DFT results

PBEsol predicts that WC in Fm-3m (remark: without LO-TO splitting) has a highest zone-center phonon of 422 cm⁻¹.
SevenNet-l3i5 (machine-learned potential) predicts that HfNi4Hg in F-43m, No. 216 (remark: without LO-TO splitting) has a highest zone-center phonon of 328 cm⁻¹.
PET-OMAD-S (machine-learned potential) gives CaAu4Pt2 in I4/mmm, No. 139 (remark: without LO-TO splitting) a highest zone-center phonon of 197 cm⁻¹.
PET-OMat-S (machine-learned potential) predicts that TaPdHg2 in P4/mmm, No. 123 (remark: without LO-TO splitting) has a highest zone-center phonon of 135 cm⁻¹.
PBEsol gives CoPt5Zn4 in P4/mmm, No. 123 (remark: without LO-TO splitting) a highest zone-center phonon of 242 cm⁻¹.
SevenNet-0 (machine-learned potential) predicts that Co2Rh2NiAg in Amm2, No. 38 (remark: without LO-TO splitting) has a highest zone-center phonon of 240 cm⁻¹.
MACE-MPA-0 (machine-learned potential) gives Pt3AuSi6 in R-3m, No. 166 (remark: without LO-TO splitting) a highest zone-center phonon of 306 cm⁻¹.
PBEsol gives IrAg7 in Fm-3m, No. 225 (remark: without LO-TO splitting) a highest zone-center phonon of 194 cm⁻¹.
MACE-MPA-0 (machine-learned potential) predicts that PtCu6Al7 in P2/m (remark: doubtful: it relaxed to a cell whose proportions differ from the given one's by over 8%; without LO-TO splitting) has a highest zone-center phonon of 336 cm⁻¹.
PBEsol gives Be3Zn3Se5Te in P3m1 (remark: without LO-TO splitting) a highest zone-center phonon of 538 cm⁻¹.
MACE-MPA-0 (machine-learned potential) predicts that TaNbInC in P-3m1, No. 164 (remark: without LO-TO splitting) has a highest zone-center phonon of 550 cm⁻¹.
rev-vdW-DF2 predicts that CoAsO4 in P2/m (remark: without LO-TO splitting) has a highest zone-center phonon of 650 cm⁻¹.
r2SCAN gives CrMnRh4Al2 in P4/mmm (remark: without LO-TO splitting) a highest zone-center phonon of 353 cm⁻¹.
SevenNet-0 (machine-learned potential) gives MgSnH6 in R-3, No. 148 (remark: without LO-TO splitting) a highest zone-center phonon of 1536 cm⁻¹.
MACE-MPA-0 (machine-learned potential) predicts that CoCuIn in I4mm, No. 107 (remark: without LO-TO splitting) has a highest zone-center phonon of 178 cm⁻¹.
PBEsol gives Zn2HfSiO6 in R3, No. 146 (remark: without LO-TO splitting) a highest zone-center phonon of 789 cm⁻¹.
SevenNet-0 (machine-learned potential) predicts that Ta3Pd in Pm-3n (remark: without LO-TO splitting) has a highest zone-center phonon of 179 cm⁻¹.
PET-OMat-S (machine-learned potential) predicts that CsMg3ZnSbAs2 in Pmm2, No. 25 (remark: without LO-TO splitting) has a highest zone-center phonon of 290 cm⁻¹.
r2SCAN+D3(BJ) gives C6H2Br2N2O in P212121, No. 19 (remark: without LO-TO splitting) a highest zone-center phonon of 3210 cm⁻¹.
PET-OMAD-S (machine-learned potential) predicts that Ga2Al4AsBi5 in P3m1, No. 156 (remark: without LO-TO splitting) has a highest zone-center phonon of 326 cm⁻¹.
PBEsol predicts that MnFeCoNi5 in Amm2 (remark: without LO-TO splitting) has a highest zone-center phonon of 296 cm⁻¹.
PBEsol predicts that LaYScAlO6 in R3 (+0.8% biaxial strain in the (0001) plane) (remark: without LO-TO splitting) has a highest zone-center phonon of 697 cm⁻¹.
PBEsol predicts that ZrFePd2 in I4/mmm, No. 139 (remark: without LO-TO splitting) has a highest zone-center phonon of 214 cm⁻¹.
PBEsol predicts that Ti2InAl in P4/mmm, No. 123 (remark: without LO-TO splitting) has a highest zone-center phonon of 326 cm⁻¹.
r2SCAN gives Fe2NiSn in P4/mmm, No. 123 (remark: without LO-TO splitting) a highest zone-center phonon of 261 cm⁻¹.
PET-OMAD-S (machine-learned potential) gives InGa3As3Sb in P3m1, No. 156 (remark: without LO-TO splitting) a highest zone-center phonon of 249 cm⁻¹.
GFN1-xTB (tight binding) predicts that Pt8Cu in I4/mmm, No. 139 (remark: without LO-TO splitting) has a highest zone-center phonon of 141 cm⁻¹.
PET-OMAD-S (machine-learned potential) gives Cd4HgSTe4 in Cm, No. 8 (remark: without LO-TO splitting) a highest zone-center phonon of 252 cm⁻¹.
PET-OMat-S (machine-learned potential) gives Co5Al in P-62m, No. 189 (remark: without LO-TO splitting) a highest zone-center phonon of 347 cm⁻¹.
PET-OMAD-S+D3(BJ) (machine-learned potential) predicts that C10H12N2O8S2 in P-1, No. 2 (remark: without LO-TO splitting) has a highest zone-center phonon of 3150 cm⁻¹.
PET-OMat-S (machine-learned potential) gives WCu4 in I4/m, No. 87 (remark: without LO-TO splitting) a highest zone-center phonon of 235 cm⁻¹.
PET-OMat-S (machine-learned potential) gives L10 iron palladium (remark: without LO-TO splitting) a highest zone-center phonon of 255 cm⁻¹.